DFT results

C6H5NO2 (P-1), at 1 GPa by r²SCAN+rVV10 → calculated smallest direct gap 3.549 eV